DFT results

crystal	theory	remark	through-plane migration barrier across the sheet from the deepest site [eV]
Pd adatom on a free-standing InSe monolayer containing a single top-layer Se vacancy	RPBE on r²SCAN+rVV10 geometries	not checked against measurements	2.18